At the r2SCAN level, Ni₄Ca₂As₃P in P-4m2 shows a minimum Ni–As interatomic distance of 2.31 angstrom, a minimum Ni–P interatomic distance of 2.31 angstrom and a minimum Ca–As interatomic distance of 3.10 angstrom.
According to r2SCAN, Au₄Ag₄La₃ in Immm has a minimum Ag–Au interatomic distance of 2.70 angstrom and a minimum La–Au interatomic distance of 3.20 angstrom.